First-principles data

Li6MgO6Zr (R3) was studied in HSE06, where its calculated band gap equals 6.7 eV. NaTiSi2O6 (C2/c) was studied in PBE, where its ρ_calc equals 3.31 g/cc, its energy above the convex hull of competing phases equals 17 meV atom⁻¹ and its cohesive energy per atom equals 6.10 eV/atom. VOClF (Ima2) was studied in r2SCAN+U, where its G-modulus equals 18 GPa and its E equals 48.5 GPa. CrLiO4P (Pnma) was studied in HSE06, where its net magnetization equals 0.0 μ_B/atom. F6HfV (Fm-3m) was studied in HSE06, where its formation energy per atom equals -3.7 eV/atom. CoPZr4 (P4/mcc) was studied in r2SCAN, where its formation energy per atom equals -0.6 eV/atom. AgBrHgS (Pmc21) was studied in r2SCAN, where its formation energy per atom equals -0.4 eV/atom. Within r2SCAN+rVV10, Cs2NiO3 (Cmme) is found to have a calculated band gap of 0.3 eV. Within HSE06, BrLuO (R-3m) is found to have a calculated direct band gap of 5.17 eV. AsCeMnO (P4/nmm) was studied in r2SCAN, where its formation energy per atom equals -2.1 eV/atom. α-SSn (Pnma) was studied in optB86b-vdW, where its net magnetization equals 0.0 μ_B/atom. Within PBE, AgCsCu2Se2 (C2/m) (spin-paired calculation) is found to have a formation energy per atom of -0.5 eV/atom.